Computed values

the bcc Mo(110) / 4 atomic planes of W2N (fcc metal with ordered N in half of its octahedral holes)(001) / bcc Mo(110) junction, listed from the bottom up, matched at 8:3:8 surface cells, strained by up to 2.6%, each crystal's close-packed rows turned from the last one's by 8° then 8° by RPBE (remark: the same calculation in r2SCAN missed its lab check; an idealized interface; a layer is distorted or partly rebuilt; a lower structure may exist) → work of adhesion (between the lower Mo and the W2N) 4.04 J/m²